First-principles data

InZnY2 (space group #225) by HSE06 → density of states N(E) averaged over approximately EF ± 0.2 eV 0.517 states/eV per atom, average electron speed at the Fermi level 4.644 10⁵ m/s
CuIrTi (space group #63), under 2.5 GPa pressure by PBEsol → density of states N(E) averaged over approximately EF ± 0.2 eV 0.403 states/eV per atom
Fe2CrI6 (space group #12) by rVV10 → density of states N(E) averaged over approximately EF ± 0.2 eV 0.453 states/eV per atom, spin polarization near the Fermi level 5.34 %, largest local magnetic moment (spin contribution) 3.210 Bohr magnetons
CoB (space group #62), (001) in-plane biaxial strain of -0.8% by r²SCAN+rVV10 → density of states N(E) averaged over approximately EF ± 0.2 eV 0.168 states/eV per atom, strain energy 1.645 meV atom⁻¹, average of the two in-plane principal stresses (tension taken as positive) -4.461 GPa
Co2YSi2 (space group #139), same cell size and shape as YAu2Si2 by HSE06 → density of states N(E) averaged over approximately EF ± 0.2 eV 0.231 states/eV per atom, spin polarization near the Fermi level 34.98 %, largest local magnetic moment (spin contribution) 1.709 Bohr magnetons
GaPd2Y (space group #194), under 9 GPa pressure by LDA+SOC → density of states N(E) averaged over approximately EF ± 0.2 eV 0.513 states/eV per atom
ZnIrHfMg (space group #216) by rVV10 → density of states N(E) averaged over approximately EF ± 0.2 eV 0.564 states/eV per atom, average electron speed at the Fermi level 4.905 10⁵ m/s
Ir2Ni (space group #164) by HSE06 (remark: doubtful: a missing or small moment may come from starting with too little spin, or none) → density of states N(E) averaged over approximately EF ± 0.2 eV 0.618 states/eV per atom, average electron speed at the Fermi level 8.894 10⁵ m/s
AuCa4 (space group #221) by SCAN → density of states N(E) averaged over approximately EF ± 0.2 eV 1.002 states/eV per atom
Sc2Rh6B (space group Fm-3m), on the lattice of Ti2Rh6B by vdW-DF3-opt1 → density of states N(E) averaged over approximately EF ± 0.2 eV 0.569 states/eV per atom
PdTi2ScN (space group #140) by PBEsol → density of states N(E) averaged over approximately EF ± 0.2 eV 0.571 states/eV per atom, Hill-averaged shear modulus GH 83.60 GPa, E_VRH 216.2 GPa, elastic stiffness c11 300.8 GPa, elastic stiffness c12 105.6 GPa, elastic stiffness c13 122.8 GPa
In2RhPd (space group #225) by SCAN → density of states N(E) averaged over approximately EF ± 0.2 eV 0.503 states/eV per atom, average electron speed at the Fermi level 6.906 10⁵ m/s
Ti2HfTe6 (space group #162), -3% (0001) biaxial strain, out-of-plane dimension fixed by r²SCAN+D3(BJ) → density of states N(E) averaged over approximately EF ± 0.2 eV 0.409 states/eV per atom, average of the two in-plane principal stresses (tension taken as positive) -3.414 GPa
CoZn3N (space group #123), [001] axis strained uniaxially by -1% by PBEsol → density of states N(E) averaged over approximately EF ± 0.2 eV 0.378 states/eV per atom, spin polarization near the Fermi level 3.50 %, largest local magnetic moment (spin contribution) 0.499 Bohr magnetons, strain energy 1.030 meV atom⁻¹, uniaxial normal stress (compression negative) -2.651 GPa
ordered Cd0.75Zn0.25Pt (space group #139) by r2SCAN → density of states N(E) averaged over approximately EF ± 0.2 eV 0.242 states/eV per atom
Mo5Sc (space group #65) by HSE06 → density of states N(E) averaged over approximately EF ± 0.2 eV 0.451 states/eV per atom